Calculated properties

r²SCAN gives a lithium substitutional on gallium in Ga2Ti6As (P-62m) (16.7% Li) a unit-cell parameter a of 7.058 angstrom, a lattice parameter c of 3.418 angstrom, an average distance from the dopant site to its 9 nearest neighbors of 2.750 angstrom and a relative change in mean atomic volume of 0.077 %.
Measurements on InN (F-43m) find a = 4.98 Å (3C, 298 K). r²SCAN gives cubic InN a unit-cell parameter a of 5.000 angstrom.
HSE predicts that a ruthenium substitutional on aluminum in AlScO3 perovskite (Pnma) (1 in 8) has a unit-cell parameter a of 5.243 angstrom, a lattice parameter b of 7.264 angstrom, a lattice parameter c of 4.945 angstrom, an average distance from the dopant site to its 6 nearest neighbors of 2.015 angstrom and a relative change in mean atomic volume of 1.812 %.
r²SCAN predicts that ordered PbS0.2Se0.4Te0.4 (C2/m) (remark: doubtful: a label or description may not fit the structure that was computed) has a unit-cell parameter a of 7.690 angstrom, a lattice parameter b of 4.440 angstrom, a lattice parameter c of 18.29 angstrom and a conventional-cell β of 98.06 deg.